According to SCAN, Al4CuPt2 (No. 166) (remark: doubtful: it includes the strain energy of another functional's geometry) has a formation energy of -1.0 eV per atom.
According to rSCAN, CoIn8 (P-62m) has a density of states within about 0.2 eV of the Fermi level of 0.432 states/eV per atom.
According to DFT-HSE06, ZrVS2Se2 (No. 12) has a largest spin moment on one atom of 1.572 μB.
According to PET-OMAD-S (machine-learned potential), La3RuSn (Pm-3m) has a longitudinal speed of sound in a polycrystal of 3.292 km/s, a transverse speed of sound in a polycrystal of 1.501 km/s and an elastic Debye temperature of 159.6 K.